Computed values

| Crystal | Symmetry | Case | Functional | Result |
|---|---|---|---|---|
| Ca5Al2Sb6 | Pbam | - | r2SCAN+rVV10 with independent particles and HSE06's gap | polarization anisotropy of the absorption onset 0.42 eV; high-frequency dielectric constant ε∞ in the independent-particle approximation 11.64; theoretical maximum solar cell efficiency for a film 500 nm thick 16.1 %; α at λ = 589 nm 11.73 per μm |
| pyrophanite (manganese titanate) | - | - | r2SCAN+U with independent particles and r2SCAN+U's gap | polarization anisotropy of the absorption onset 0.00 eV; high-frequency dielectric constant ε∞ in the independent-particle approximation 5.65; α at λ = 589 nm 0.00 per μm; theoretical maximum solar cell efficiency for a film 50 nm thick 7.2 % |
| Cu2CdSiTe2S2 | C2 | gap: HSE06, wavelength: 589, thickness: 500 | r2SCAN with independent particles and HSE06's gap | polarization anisotropy of the absorption onset 0.28 eV; α at λ = 589 nm 3.05 per μm; theoretical maximum solar cell efficiency for a film 500 nm thick 25.3 %; high-frequency dielectric constant ε∞ in the independent-particle approximation 7.81 |
| Cu3ZnV4O14 | P1 | - | r2SCAN+U with independent particles and r2SCAN+U's gap | polarization anisotropy of the absorption onset 0.09 eV; high-frequency dielectric constant ε∞ in the independent-particle approximation 4.99; α at λ = 589 nm 0.00 per μm; theoretical maximum solar cell efficiency for a film 50 nm thick 6.8 % |
| Zn3In2O6 | P1 | - | r2SCAN with independent particles and HSE06's gap | polarization anisotropy of the absorption onset 0.25 eV; high-frequency dielectric constant ε∞ in the independent-particle approximation 3.87; theoretical maximum solar cell efficiency for a film 500 nm thick 11.9 %; α at λ = 589 nm 0.00 per μm |
| Cu2ZnSiS4 (copper zinc silicon sulfide) | Pmn21 | - | r2SCAN+rVV10 with independent particles and HSE06's gap | polarization anisotropy of the absorption onset 0.24 eV; high-frequency dielectric constant ε∞ in the independent-particle approximation 6.27; theoretical maximum solar cell efficiency for a film 500 nm thick 5.2 %; α at λ = 589 nm 0.00 per μm |